crystal	symmetry	case	method	cubic forces at classical thermal displacements percent of harmonic	four phonon percent of heat carrying phonons scattering	tunnelling percent of conductivity
tungsten sulfoselenide	#164	at 300 K	r2SCAN+rVV10	11	2	0.00